DFT results

formula & space group & method & result \\
\hline
Sc$_{2}$Fe$_{4}$SiGeC$_{2}$ & Amm2 & r²SCAN & mean interatomic distance between germanium and its 6 nearest neighbouring atoms 2.339 angstrom \\
Co$_{2}$SiGe & Cm & r²SCAN & mean interatomic distance between germanium and its 6 nearest neighbouring atoms 2.380 angstrom; mean interatomic distance between silicon and its 6 nearest neighbouring atoms 2.362 angstrom \\
Sc$_{2}$SiGeO$_{7}$ & Imma & r²SCAN & mean interatomic distance between germanium and its 6 nearest neighbouring atoms 1.874 angstrom \\
GeO$_{2}$ & C2/m & r²SCAN & mean interatomic distance between germanium and its 6 nearest neighbouring atoms 1.898 angstrom \\
Ru4Pd2Ni2Si5Ge3 & Cm & r²SCAN & mean interatomic distance between germanium and its 6 nearest neighbouring atoms 2.483 angstrom; mean interatomic distance between silicon and its 6 nearest neighbouring atoms 2.457 angstrom \\
Sc6Si2GeBr6 & C2/m & r²SCAN+D3(BJ) & mean interatomic distance between germanium and its 6 nearest neighbouring atoms 2.690 angstrom; mean interatomic distance between silicon and its 6 nearest neighbouring atoms 2.680 angstrom \\
SnGe2SiO8 & P2/m & r²SCAN & mean interatomic distance between germanium and its 6 nearest neighbouring atoms 1.895 angstrom; mean interatomic distance between tin and its 6 nearest neighbouring atoms 2.022 angstrom \\
PtPdNi$_{2}$Si$_{3}$Ge & Pm & r²SCAN & mean interatomic distance between germanium and its 6 nearest neighbouring atoms 2.516 angstrom; mean interatomic distance between silicon and its 6 nearest neighbouring atoms 2.429 angstrom \\
Ru2PdNiSiGe3 & Cm & r²SCAN & mean interatomic distance between germanium and its 6 nearest neighbouring atoms 2.502 angstrom; mean interatomic distance between silicon and its 6 nearest neighbouring atoms 2.465 angstrom \\
Ba$_{8}$SiGeBr$_{8}$ & P-1 & HSE06 & mean interatomic distance between germanium and its 6 nearest neighbouring atoms 3.247 angstrom \\